{"compound": "cubic YScIr4", "space_group": "F-43m", "method": "r²SCAN", "computed band gap [eV]": 0.0}
{"compound": "tetragonal WFe3", "space_group": "P4/mmm", "method": "r²SCAN", "computed band gap [eV]": 0.0}
{"compound": "Fe2CoPdN", "space_group": "P4/mmm", "method": "r²SCAN", "computed band gap [eV]": 0.0}
{"compound": "Zn2GaAl6", "space_group": "C2/m", "method": "r²SCAN", "computed band gap [eV]": 0.0}
{"compound": "monoclinic AgAlGe2O6", "space_group": "C2/c", "method": "HSE06", "computed band gap [eV]": 3.2}
{"compound": "hexagonal ScPtP", "space_group": "P-6m2", "method": "HSE06", "computed band gap [eV]": 0.0}
{"compound": "monoclinic KRhP4O12", "space_group": "C2/m", "method": "HSE06", "computed band gap [eV]": 4.1}
{"compound": "tetragonal WMnPt2", "space_group": "P4/mmm", "method": "r²SCAN", "computed band gap [eV]": 0.0}
{"compound": "triclinic Zr2ON2", "space_group": "P1", "method": "HSE06", "computed band gap [eV]": 2.9}
{"compound": "triclinic C10H8O4", "space_group": "P-1", "method": "r2SCAN+rVV10", "computed band gap [eV]": 2.0}
{"compound": "monoclinic (C3H5ON2)(NO3)", "space_group": "Cc", "method": "HSE06", "computed band gap [eV]": 5.2}
{"compound": "Rb3LiU2S6", "space_group": "C2/m", "method": "HSE06", "computed band gap [eV]": 2.4}
{"compound": "eta-carbide-type Zr4Pt2O", "method": "r²SCAN", "computed band gap [eV]": 0.0}
{"compound": "triclinic SrFe(PO4)2", "space_group": "P-1", "method": "r2SCAN+U", "computed band gap [eV]": 0.2}
{"compound": "monoclinic NaLiFeCl5", "space_group": "C2/c", "method": "r2SCAN+U+rVV10", "computed band gap [eV]": 2.0}
{"compound": "monoclinic C14H8N2O4", "space_group": "Pc", "method": "HSE06", "computed band gap [eV]": 3.8}